DFT results

compound	theory	remark	result
glassy Ti70Ca24W6	r2SCAN	a learned potential made the glass; the alloy has partly unmixed	isochoric specific heat capacity from harmonic phonons at 500 K 0.451 J/(g K); isochoric specific heat capacity from harmonic phonons at 600 K 0.454 J/(g K)
44.4ZrO2–32.1HfO2–14.2Al2O3–9.3Y2O3 glass (mol%)	r2SCAN+rVV10	a learned potential made the glass	isochoric specific heat capacity from harmonic phonons at 100 K 0.157 J/(g K); isochoric specific heat capacity from harmonic phonons at 150 K 0.245 J/(g K); isochoric specific heat capacity from harmonic phonons at 200 K 0.315 J/(g K); isochoric specific heat capacity from harmonic phonons at 250 K 0.368 J/(g K); isochoric specific heat capacity from harmonic phonons at room temperature 0.407 J/(g K); isochoric specific heat capacity from harmonic phonons at 400 K 0.457 J/(g K)
71.8SiO2–16B2O3–6.4Al2O3–5.8Li2O glass (mol%)	r2SCAN+rVV10	a learned potential made the glass	isochoric specific heat capacity from harmonic phonons at 100 K 0.293 J/(g K); isochoric specific heat capacity from harmonic phonons at 150 K 0.453 J/(g K); isochoric specific heat capacity from harmonic phonons at 200 K 0.589 J/(g K); isochoric specific heat capacity from harmonic phonons at 250 K 0.704 J/(g K); isochoric specific heat capacity from harmonic phonons at room temperature 0.801 J/(g K); isochoric specific heat capacity from harmonic phonons at 400 K 0.953 J/(g K)
Ge16Se57S27 glass	r2SCAN+rVV10	a learned potential made the glass	isochoric specific heat capacity from harmonic phonons at 500 K 0.371 J/(g K); isochoric specific heat capacity from harmonic phonons at 600 K 0.374 J/(g K)
amorphous Ta76Ti14Si10 oxide	r2SCAN+rVV10	a learned potential made the glass	isochoric specific heat capacity from harmonic phonons at 500 K 0.396 J/(g K); isochoric specific heat capacity from harmonic phonons at 600 K 0.412 J/(g K)
amorphous Ta39Ti33Zr28 oxide	r2SCAN+rVV10	a learned potential made the glass	isochoric specific heat capacity from harmonic phonons at 100 K 0.158 J/(g K); isochoric specific heat capacity from harmonic phonons at 150 K 0.243 J/(g K); isochoric specific heat capacity from harmonic phonons at 200 K 0.311 J/(g K); isochoric specific heat capacity from harmonic phonons at 250 K 0.362 J/(g K); isochoric specific heat capacity from harmonic phonons at room temperature 0.400 J/(g K); isochoric specific heat capacity from harmonic phonons at 400 K 0.449 J/(g K)
Ni50B40W10 glass	r2SCAN	a learned potential made the glass	isochoric specific heat capacity from harmonic phonons at 100 K 0.178 J/(g K); isochoric specific heat capacity from harmonic phonons at 150 K 0.258 J/(g K); isochoric specific heat capacity from harmonic phonons at 200 K 0.314 J/(g K); isochoric specific heat capacity from harmonic phonons at 250 K 0.354 J/(g K); isochoric specific heat capacity from harmonic phonons at room temperature 0.382 J/(g K); isochoric specific heat capacity from harmonic phonons at 400 K 0.417 J/(g K)
88.3SiO2–11.7P2O5 glass (mol%)	r2SCAN+rVV10	a learned potential made the glass	isochoric specific heat capacity from harmonic phonons at 100 K 0.262 J/(g K); isochoric specific heat capacity from harmonic phonons at 150 K 0.410 J/(g K); isochoric specific heat capacity from harmonic phonons at 200 K 0.536 J/(g K); isochoric specific heat capacity from harmonic phonons at 250 K 0.641 J/(g K); isochoric specific heat capacity from harmonic phonons at room temperature 0.731 J/(g K); isochoric specific heat capacity from harmonic phonons at 400 K 0.868 J/(g K)